First-principles data

Task: estimate the revTPSS result for ilmenite-type ZnTiO3 (R-3) (+1% uniaxial strain along [0001], other dimensions held).
Answer: CBM effective mass 2.76 m_e